DFT results

DFT-LDA predicts that Ti3PdAg2 (space group P4/mmm) (remark: doubtful: it includes the strain energy of another functional's geometry) has a formation energy from the elements of -0.1 eV atom⁻¹.
rev-vdW-DF2 predicts that NiSbSe (space group Pmn21) has a formation energy from the elements of -0.3 eV atom⁻¹.
WC gives ZrIn6 (space group Fm-3m) a formation energy from the elements of -0.1 eV atom⁻¹.
DFT (PBEsol) gives LiTlO2 (space group P3m1) a formation energy from the elements of -1.2 eV atom⁻¹.